Computed values

Formula; Functional; Ideal work of separation [J/m2]; Shortest distance across the interface [Å]; Interface dipole potential [eV]
R-3m NaLuS2 (0001) on I-42m Ag2BaGeS4 (100); r²SCAN+rVV10; 0.299; 2.92; -1.28